Simulation summary

Formula, Symmetry, Method, Theoretical absorption edge offset above Eg [eV], Direct absorption onset at α = 10 μm⁻¹ [eV], Direct optical absorption coefficient α at λ = 589 nm [per μm], Maximum theoretical PV efficiency for a 0.5-micrometer-thick absorber (direct absorption only) [%]
Ag2Ga2SSe3, #5, r2SCAN shifted to the HSE06 gap, 0.16, 2.95, 3.6, 25.3